Calculations on Cr5Si3 in P63/mcm with DFT (PBEsol) yield a ρ_calc of 6.13 g/cm^3, a formation energy with respect to competing phases of 121 meV/atom and a density of states at the Fermi level of 0.82 per eV per atom. Measurements on Cr5Si3 (P63/mcm) find a density of 5.71 g/cm³ (hexagonal, stabilized by C, N or O). Calculations on Lu2FeRuC2 in Pmmm with DFT (r2SCAN) yield a ρ_calc of 9.74 g/cm^3, a cohesive energy per atom of 6.10 eV/atom and a density of states at the Fermi level of 0.443 per eV per atom.